[GGA-PBEsol] tetragonal Cs2K2Mg4Sb3As (I4mm): conduction-band effective mass = 0.15 m₀
[rVV10] orthorhombic scandium oxychloride (Pmmn), nanosheet, 3-layer slab: conduction-band effective mass = 1.29 m₀
[r2SCAN+rVV10] monoclinic VCrCl4I2 (C2/m) (remark: not the ground state): conduction-band effective mass = 3.73 m₀
[r²SCAN] monoclinic CdGa4P4Se (Cm): conduction-band effective mass = 0.15 m₀
[r²SCAN] Be3HgTe3S (R3m) (remark: doubtful): conduction-band effective mass = 0.16 m₀
[HSE] monoclinic Ag2PbBr4 (C2/m): conduction-band effective mass = 0.47 m₀
[r²SCAN] BaYNO (Pca21): conduction-band effective mass = 0.41 m₀
[HISS] trigonal Li2UBr6 (P-31c) (remark: not the ground state; doubtful): conduction-band effective mass = 6.24 m₀
[r²SCAN] La2YScO6 (P-6m2): conduction-band effective mass = 0.56 m₀
[r2SCAN+rVV10] Rb2MgCl2Br2 (I4/mmm): conduction-band effective mass = 0.37 m₀
[DFT-LDA] beta-indium monoselenide, nanosheet, 1L nanosheet: conduction-band effective mass = 0.16 m₀
[r²SCAN] monoclinic Li2MnTeO6 (C2) (remark: doubtful): conduction-band effective mass = 1.20 m₀
[vdW-DF3-opt2] rhombohedral Sb2S2Te (R3m), nanosheet, 1L nanosheet: conduction-band effective mass = 0.13 m₀
[MS0] ZrAuGa (F-43m): conduction-band effective mass = 0.46 m₀
[HSE] monoclinic Cu2ZnSiS3Se (Cm): conduction-band effective mass = 0.22 m₀
[DFT-LDA] tetragonal Al2S2Se (I41md): conduction-band effective mass = 0.33 m₀
[SCAN+rVV10] monoclinic MgCd2ZnTeS3 (Cm): conduction-band effective mass = 0.18 m₀
[r²SCAN] cubic BaSrAgBi (F-43m) (remark: doubtful: the gap is so narrow that the bands may be inverted): conduction-band effective mass = 0.14 m₀
[HISS] rhombohedral YScCSe (R3m): conduction-band effective mass = 0.35 m₀
[LAK] monoclinic LaBiO2Se (P21/m): conduction-band effective mass = 0.83 m₀
[HSEsol+SOC] tetragonal CsRbOsO4 (I-4): conduction-band effective mass = 3.10 m₀
[GGA-PBEsol] trigonal MgAcReO6 (P312): conduction-band effective mass = 1.07 m₀
[r²SCAN] orthorhombic Cu4CaCdSi2Te8 (Amm2): conduction-band effective mass = 0.11 m₀
[r²SCAN] Ba2AsH (P4/nmm): conduction-band effective mass = 0.30 m₀